DFT results

When orthorhombic Ta6NiPt3 (space group Amm2) is calculated with r2SCAN, the energy of formation is -0.4 eV per atom.
When NbWIr2 (space group Pmmm) is calculated with HSE06 (remark: doubtful: it includes the strain energy of another functional's geometry), the energy of formation is -0.5 eV per atom.
When monoclinic Ba3SrZn2P2Sb2 (space group Pm) is calculated with LDA (remark: doubtful: it includes the strain energy of another functional's geometry), the energy of formation is -0.9 eV per atom.
When PbHOBr (space group P63mc) is calculated with vdW-DF2, the energy of formation is -1.3 eV per atom.